Within DFT (r2SCAN), GdOSe in I4/mmm is found to have a theoretical least direct gap of 1.36 eV.
NbSe2Br2 in C2/m was studied in hybrid DFT (HSE06), where its theoretical least direct gap equals 1.78 eV.
hexagonal indium aluminum sulfide (InAlS3) in P6_1 was studied in hybrid DFT (HSE06), where its theoretical least direct gap equals 3.55 eV, its density equals 3.29 g/cm³ and its energy above competing phases equals -16 meV/atom.
Within hybrid DFT (HSE06), CaMg2As2 in P-3m1 is found to have a theoretical least direct gap of 2.48 eV.